## BiScS3 (R3c, no. 161)
r2SCAN+rVV10 results
aa component of the lattice thermal conductivity tensor at 300 K (BTE with r2SCAN force constants): 2.40 W/mK
lattice thermal conductivity along the b axis at 300 K (BTE, r2SCAN): 2.40 W/mK
lattice thermal conductivity along the c axis at 300 K (BTE, r2SCAN): 2.99 W/mK
MFP below which phonons contribute 50% of κ_lat at 300 K (r²SCAN, BTE): 60.9 nm
mean κ_lat at 300 K with no phonon–isotope scattering (r2SCAN phonon BTE): 2.60 W/mK
four-phonon contribution to the total scattering rate of heat-carrying phonons at 300 K (BTE, r2SCAN): 8.8 %

## Y3GaO6 (Cmc21)
r2SCAN0 results
V/N: 13.1 Å³/atom

## SrCuO2(O2) (P-1), (-111) surface
r2SCAN+U results
surface formation energy: 0.48 J/m²

## BaPtSi(100) surface (P213, no. 198)
r²SCAN results
vacuum work function: 2.89 eV

## GdCuO3 (R-3c, no. 167)
r2SCAN+U results
mass density: 8.21 g/cm3
decomposition energy (negative if stable): 85 meV per atom

## BaMnAsF (P4/nmm)
HSE06 results
Δn at 248 nm (HSE06 bands): 0.805
HSE06 refractive index at 248 nm: 2.10

## CaCu2SiSeS3(001) surface (Cm, no. 8)
r²SCAN results
surface formation energy: 0.38 J/m²

## Li2Tl2GeTe4 (Fmm2, no. 42)
phonons at Γ and the response to a field (r2SCAN+rVV10) results
static permittivity entered in the AMSET transport calculation: 25.8
effective polar phonon energy: 9 meV

## Ga2BiSb (I-42d, no. 122)
HSE06+D3 results
ΔHf: -0.07 eV atom⁻¹

## Pr12Ni6Ge (Im-3, no. 204)
r²SCAN results
ΔHf: -0.25 eV atom⁻¹

## Sr2PtIn3 (Cm, no. 8)
r²SCAN results
V/N: 27.4 Å³/atom

## Mg2Ni2Sn (Immm, no. 71)
r2SCAN+rVV10 results
V/N: 16.4 Å³/atom

## ordered Cd0.25Zn0.75S (I-42m, no. 121)
HSE06 results
ΔHf: -0.91 eV atom⁻¹

## AlSiTe (R-3m)
r2SCAN+D4 results
V/N: 27.3 Å³/atom

## Zr2TiN (P63/mmc, no. 194)
r²SCAN results
ΔHf: -0.92 eV atom⁻¹

## Hg3BeTe4(100) surface (P-43m, no. 215)
r²SCAN results
surface formation energy: 0.16 J/m²

## Li8SrAl4(110) surface (I4/mmm, no. 139)
r²SCAN results
surface formation energy: 0.71 J/m²

## La2Ni3ZnSi4 (P-4m2)
r²SCAN results
a* minus b* in the CIE L*a*b* colour space: 3.9

## orthorhombic LaInO3 (Pnma)
r2SCANh results
remark: without LO-TO splitting
highest Γ-point phonon frequency: 627 cm⁻¹

## HfAl (P4/mmm, no. 123)
r²SCAN results
width of the spectral range with hyperbolic behavior: 0.00 eV
CIELAB chroma: 2
lightness L*: 75
CIELAB a*: 1
b* color value (+ yellow, − blue): 1
minimum principal-axis plasma energy ħω_p,min: 5.31 eV

## Gd(CN2)F(010) surface (Cmcm, no. 63)
r²SCAN results
VBM depth below vacuum: 6.49 eV

## c-Si
a fit to the RPA's screening (on r2SCAN's bands) results
reciprocal screening length: 1.23 Å⁻¹

## MgHfN2 (R-3m, no. 166)
r2SCAN+rVV10 results
incompressibility: 200 GPa

## Mn2Fe (I4/mmm, no. 139)
r²SCAN results
max. atomic moment: 3.31 μ_B
μ0M: 0.00 T
absolute spin polarisation at the Fermi level: 0.00 %